First-principles data

[r2SCAN ΔSCF on r2SCAN+rVV10 geometries] clean Si(100)-p(2×2) with buckled dimers, surface Si atom (bonded to 3 Si, and to O of the adsorbate; 0.3 Å below the adsorbate-free surface's top heavy atom) beside reacted MoOCl4 (split into Cl2MoO (on Si) and 2 × Cl (on Si)), adsorbed at a surface density of 0.85 × 10¹⁴ per cm² (remark: its lab check passed, but had no case like this; other products may be lower): Si 2p3/2 XPS peak position on a binding-energy scale zeroed at the adsorbate-free surface's vacuum level and calibrated with one measured line = 105.49 eV, XPS chemical shift of Si 2p3/2 from the substrate component = 1.24 eV, Si 2p3/2 CLS in the initial-state approximation, relative to the substrate peak = 1.02 eV, screening component of the substrate-referenced silicon 2p3/2 binding-energy shift = 0.22 eV
[HSE06 ΔSCF on r2SCAN+rVV10 geometries] bare amorphous InGaZnO4, Si atom (in C3H9Si; bonded to 3 C, and to O of the surface) of reacted SiMe3Cl (split into C3H9Si (on O) and Cl (on Zn)), coverage 0.86 per nm² (remark: its lab check passed, but had no case like this; one small patch, and a learned potential made the glass; other products may be lower): Si 2p3/2 XPS peak position on a binding-energy scale zeroed at the adsorbate-free surface's vacuum level and calibrated with one measured line = 107.04 eV